{"compound": "In6Te7", "space_group": "P21/m", "method": "GGA-PBEsol", "E_f [eV atom⁻¹]": -0.24}
{"compound": "InBNP", "space_group": "P3m1", "method": "rev-vdW-DF2", "E_f [eV atom⁻¹]": -0.05}
{"compound": "InGaS2", "space_group": "P63mc", "method": "r2SCAN+D3(BJ)", "E_f [eV atom⁻¹]": -0.75}
{"compound": "InGa2Sb3", "space_group": "Cm", "system": "Cm order with 50% unlike pairs", "method": "LAK", "remark": "doubtful: it includes the strain energy of another functional's geometry", "E_f [eV atom⁻¹]": -0.27}